| formula | symmetry | case | method | remark | result | experiment |
|---|---|---|---|---|---|---|
| ordered Hf0.5Ti0.5Se1.5Te0.5 | P21/m, No. 11 | Bi dopant on a Ti site (Bi_Ti), 1/4 substitution | r2SCAN+D3(BJ) | - | substitution energy 3.18 eV | - |
| YZrCu4Si4 | P4/mmm, No. 123 | Fe dopant on a Cu site (Fe_Cu), 12.5% Fe doping | GGA-PBEsol | doubtful | net magnetic moment of the simulation cell (spin only) 1.509 μ_B | - |
| rhombohedral BaBiO3 | R-3 | Li substituting for Bi (site 1 of 2), 1 in 6 | PET-OMat-S+D3(BJ) (machine-learned potential) | - | substitution energy 0.54 eV | - |
| Ag3SI | R3 | - | TASK | - | calculated largest Eg near the Fermi energy 1.547 eV; calculated occupied-unoccupied gap 1.547 eV | Ag3SI (β, Pm-3m): optical gap = 1.11 eV (298 K, annealed, photoacoustic spectroscopy) |
| BaCu2Te2 | Pnma, No. 62 | - | HSE | - | mean atomic volume 26.3 Å³/atom | - |
| Nb6PtGa(100) surface | I4/mmm, No. 139 | slab thickness = 4.8 Å | r²SCAN | - | work function Φ 4.46 eV | - |
| ordered CaSnAs0.5P0.5(110) surface | P4mm, No. 99 | slab thickness = 8.9 Å | PET-OMAD-S (machine-learned potential) | - | specific surface energy 0.41 J/m^2 | - |
| LuBiO3 | Pnma, No. 62 | - | GGA-PBEsol | - | compression modulus 138 GPa | - |